First-principles data

Calculations on polar orthorhombic (Pca21) Hf0.5Zr0.5O2 with Si on 6.25% of the cation sites ((001) film at -3% biaxial strain, one quasi-random Hf15Zr15Si2O64 cell) with r²SCAN+rVV10 (remark: not checked against measurements) yield a mean static k value at fixed strain of 21.5, a static relative permittivity εr along the film normal at constant strain of 24.5, a direction-averaged optical permittivity of 4.84, a static relative permittivity εr along the long axis a at constant strain of 18.8, a κ along b (static, fixed strain) of 21.2 and a static dielectric constant along the polar c axis at fixed strain of 24.5.

Calculations on La-doped t-ZrO2 (P42/nmc) with 6.25% cation substitution, 1.56% charge-compensating and 3.12% uncompensated O vacancies per O site (stress-free, one quasi-random Zr30La2O61 cell) with r2SCAN (remark: the same calculation in r2SCAN+rVV10 missed its lab check) yield a mean static k value at fixed strain of 50.5, a minimum principal value of the static relative permittivity tensor at fixed strain of 21.5, an intermediate principal static κ at fixed strain of 52.5 and a highest principal component of the static clamped-strain permittivity of 77.5.

Calculations on rutile-type TiO2 with 2 substitutional Y on the Ti sublattice and 1 vacancy on the O sublattice per 8-formula-unit cell (lowest arrangement found, stress-free, space group Imm2, the ideal rutile cell's axes a ≤ b, single domain at 0 K and fixed strain) with PBEsol (remark: the same calculation in r2SCAN+rVV10 missed its lab check; undoped rutile TiO2 comes out much too soft) yield an average static dielectric constant of 35.3, a static dielectric constant along a of 30.3, a static relative permittivity along the b axis of 30.3 and a c-axis static κ of 45.4.

With r²SCAN+rVV10, we obtain for polar orthorhombic (Pca21) ZrO2 with Sc on 6.25% of the cation sites, compensating vacancies on 1.56% of the O sites and uncompensated vacancies on 3.12% of the O sites (stress-free, one quasi-random Zr30Sc2O61 cell) (remark: not checked against measurements) a mean static k value at fixed strain of 25.6, a direction-averaged optical permittivity of 5.45, a static relative permittivity εr along the long axis a at constant strain of 21.4, a κ along b (static, fixed strain) of 26.2 and a static dielectric constant along the polar c axis at fixed strain of 29.1.

Calculations on Ti-doped tetragonal ZrO2 (P42/nmc) with 6.25% of the cation sites substituted (clamped to the polar phase's (001) plane at -3% biaxial strain, in its own lowest orientation, one quasi-random Zr30Ti2O64 cell) with LDA (remark: the same calculation in r2SCAN+rVV10 missed its lab check) yield a mean static k value at fixed strain of 40.4, a static dielectric constant ε33 along the film normal (fixed strain, 4-fold axis along the normal) of 20.9, a minimum principal value of the static relative permittivity tensor at fixed strain of 20.8, an intermediate principal static κ at fixed strain of 44.9 and a highest principal component of the static clamped-strain permittivity of 55.5.

With HSE06, we obtain for charge-compensated Ca-doped tetragonal HfO2 (P42/nmc) with Ca on 6.25% of cation sites and vacancies on 3.12% of O sites (stress-free, one quasi-random Hf30Ca2O62 cell) (remark: the same calculation in r2SCAN+rVV10 missed its lab check; the tetragonal cell is distorted, and is tetragonal only on average) a mean static k value at fixed strain of 30.1, a minimum principal value of the static relative permittivity tensor at fixed strain of 25.6, an intermediate principal static κ at fixed strain of 28.2 and a highest principal component of the static clamped-strain permittivity of 36.4.

With r²SCAN+rVV10 with PBEsol's Born charges and ε∞, we obtain for the rutile polymorph of TiO2 ((111) film clamped to the lattice of RuO2, space group C2/m, the ideal rutile cell's axes a ≤ b, single domain at 0 K and fixed strain) (remark: this method missed its lab check; undoped rutile TiO2 comes out much too soft) an average static dielectric constant of 210, a static out-of-plane permittivity of 251, a static dielectric constant along a of 129, a static relative permittivity along the b axis of 129 and a c-axis static κ of 373.

Calculations on tetragonal (P42/nmc) Hf0.5Zr0.5O2 co-doped with 12.5 at.% Lu and 12.5 at.% Nb (cation basis) (stress-free, one quasi-random Hf12Zr12Lu4Nb4O64 cell) with HSE06 (remark: the same calculation in r2SCAN+rVV10 missed its lab check) yield a mean static k value at fixed strain of 37.5, a minimum principal value of the static relative permittivity tensor at fixed strain of 21.6, an intermediate principal static κ at fixed strain of 43.4 and a highest principal component of the static clamped-strain permittivity of 47.4.